DFT results

| compound | space group | case | method | remark | migration barrier in all three dimensions [eV] | energy of the highest solute–vacancy exchange transition state above the lowest-energy solute–vacancy pair [eV] |
|---|---|---|---|---|---|---|
| RuTi | No. 221 | Rh diffusion by exchange with a vacancy, on the Ru sublattice, in a pair with one Ru vacancy | RPBE on r2SCAN geometries | not checked against measurements; an upper bound; activation energies built on it missed their lab check | 3.92 | 3.73 |